| compound | space group | measured | functional | result |
|---|---|---|---|---|
| RbCuNpS3 | Cmcm | - | r2SCAN meta-GGA | mass per unit volume 5.33 g/cc; energy relative to competing phases -117 meV per atom; cohesive energy Ec 4.53 eV/atom |
| SiB3O6 | P-6 | - | r2SCAN meta-GGA | mass per unit volume 1.03 g/cc; energy relative to competing phases 109 meV per atom; cohesive energy Ec 6.53 eV/atom |
| Rh3GdC | Pm-3m | - | r2SCAN meta-GGA | mass per unit volume 10.98 g/cc; energy relative to competing phases 8 meV per atom; cohesive energy Ec 6.09 eV/atom; electronic density of states at the Fermi level N(EF) 0.11 per eV per atom |
| In2CaBa4Sb | I4/mcm | - | DFT (PBEsol) | mass per unit volume 5.09 g/cc; electronic density of states at the Fermi level N(EF) 0.83 per eV per atom |
| InPt2YLu | P4_2/mnm | - | r2SCAN meta-GGA | mass per unit volume 11.93 g/cc; energy relative to competing phases 50 meV per atom; cohesive energy Ec 5.62 eV/atom; electronic density of states at the Fermi level N(EF) 0.56 per eV per atom |
| YMO | P2_1/c | YMnO3 (hexagonal, P63cm): density 5.14 g/cm³ (single crystal) | r2SCAN+U+rVV10 | mass per unit volume 5.85 g/cc |
| ZnFeSi2O6 | C2/c | - | r2SCAN+U | mass per unit volume 4.01 g/cc; energy relative to competing phases 13 meV per atom |
| Hg3OCl2 | Imma | - | r2SCAN+rVV10 | mass per unit volume 8.01 g/cc; energy relative to competing phases 96 meV per atom; cohesive energy Ec 1.83 eV/atom |
| CdK2O2 | Pbcn | - | r2SCAN+rVV10 | mass per unit volume 3.95 g/cc; energy relative to competing phases -20 meV per atom; cohesive energy Ec 3.11 eV/atom |
| BiGaNi4Mg2 | P4/mmm | - | r2SCAN meta-GGA | mass per unit volume 8.32 g/cc; cohesive energy Ec 3.51 eV/atom; electronic density of states at the Fermi level N(EF) 0.56 per eV per atom |
| PdTi6Sb | Fm-3m | - | r2SCAN meta-GGA | mass per unit volume 6.32 g/cc; cohesive energy Ec 4.69 eV/atom; electronic density of states at the Fermi level N(EF) 0.87 per eV per atom |
| NiZr2S | P2_1/m | - | r2SCAN meta-GGA | mass per unit volume 6.94 g/cc; energy relative to competing phases 107 meV per atom; cohesive energy Ec 5.80 eV/atom; electronic density of states at the Fermi level N(EF) 0.57 per eV per atom |
| CuAu-I AlInAs2 | - | - | r2SCAN meta-GGA | mass per unit volume 4.75 g/cc; energy relative to competing phases 14 meV per atom; cohesive energy Ec 3.43 eV/atom |
| PbLi3 | Fm-3m | density 5.06 g/cm³ (β-Li3Bi type, X-ray density, X-ray diffraction) | r2SCAN meta-GGA | mass per unit volume 5.12 g/cc; energy relative to competing phases 1 meV per atom; cohesive energy Ec 2.27 eV/atom; electronic density of states at the Fermi level N(EF) 0.31 per eV per atom |
| In4PtIr2La | P4/mmm | - | r2SCAN meta-GGA | mass per unit volume 11.07 g/cc; cohesive energy Ec 4.75 eV/atom; electronic density of states at the Fermi level N(EF) 0.53 per eV per atom |
| Sc3Zn5Li7S13 | P3m1 | - | r2SCAN meta-GGA | mass per unit volume 3.05 g/cc; energy relative to competing phases 43 meV per atom; cohesive energy Ec 3.96 eV/atom |